Task: estimate the hybrid DFT (HSE06) result for tetragonal MgGa3 (space group P4/mmm) (remark: doubtful: it includes the strain energy of another functional's geometry).
Answer: ΔH_f -0.07 eV per atom

Q: What does SevenNet-0 (machine-learned potential) give for tetragonal RhCu2Ga (space group P4/mmm)?
A: The cell volume per atom is 13.0 A^3/atom.

Q: What does DFT (PBEsol) give for tetragonal YIr2GeP (space group I4mm)?
A: The bulk modulus B_0 is 185 GPa.

Task: estimate the hybrid DFT (HSE06) result for hexagonal TiGaB (space group P-6m2).
Answer: cell volume per atom 12.1 A^3/atom